Simulation summary

formula  space group  case  theory  remark  result
ZrTa2  P63/mmc  Ti substituting for Ta (6-fold site), 1 in 24  HISS  -  D(E) averaged from about 0.4 eV below to about 0.4 eV above EF 1.392 states/eV per atom
TaTi5N6  C2/m, monoclinic  (010)-oriented surface, 13.5 Å film  vdW-DF-cx  doubtful: it includes the strain energy of another functional's geometry  surface energy 3.14 J m-2